Task: estimate the DFT-HSE06 result for Al3CuRh (P3m1) (remark: doubtful: it includes the strain energy of another functional's geometry).
Answer: formation energy referenced to the P-3m1 phases of Cu2Al3 and Rh2Al3 -130.4 meV per atom